Calculated properties

Formula & Symmetry & Method & net magnetic moment μ [μ_B/atom] \\
\hline
Ba2InTaO6 & Fm-3m & r2SCAN+rVV10 & 0.0 \\
HfTa₃Ga₂ & Fmm2, no. 42 & DFT (r2SCAN) & 0.0 \\
Ti₄Cr₂Ge₅ & Ibam, no. 72 & DFT (r2SCAN) & 0.0 \\
Cu6CrO8 & P-1 & DFT (r2SCAN) & 0.0 \\
Sr₂Zn₃Si & Cm, no. 8 & DFT (r2SCAN) & 0.0 \\
Rb₂AgVS₄ & Fddd, no. 70 & r2SCAN+rVV10 & 0.0 \\
ilmenite-type manganese metastannate & - & r2SCAN+U & 0.0 \\
Ti₂VO₄ & C2/c, no. 15 & r2SCAN+U & 0.0 \\
BaPdS₂ & Cmcm, no. 63 & r2SCANh & 0.0 \\
copper tetraborate & Cmcm, no. 63 & r2SCAN+U & 0.0 \\
Cs₄AsH & C2/c, no. 15 & hybrid DFT (HSE06) & 0.0 \\
FePSe & P2₁/c, no. 14 & DFT (r2SCAN) & 0.0 \\